Computed values

When the point defect Sn<sub>In</sub> in Ni<sub>6</sub>In<sub>2</sub>N (Fm-3m, No. 225) (site fraction 1/8) is calculated with HSE06 hybrid DFT, the ΔE<sub>sub</sub> is -0.1 eV.
When MgAgInSe2S (Cm) is calculated with SCAN (remark: doubtful: it includes the strain energy of another functional's geometry), the mixing energy relative to MgAgInSe<sub>3</sub> and MgAgInS<sub>3</sub> in the Cm structure is 11.67 meV per atom.